Simulation summary

Task: estimate the r²SCAN result for a single Cl atom inserted into amorphous W₂C (in one cell, at the highest saddle of the easiest endless path, with nearby atoms W 2.28, W 2.35, W 2.35, W 2.40, C 2.41, C 2.48, W 2.88 Å away) (remark: a learned potential made the glass; no mode is imaginary here, as the unstable one also moves the host).
Answer: chlorine vibrational wavenumber in the fixed host (lowest of three modes) 326 cm⁻¹, vibrational wavenumber of Cl in the frozen host (intermediate of three modes) 382 cm⁻¹ and ν_max of the three Cl modes (host fixed) 402 cm⁻¹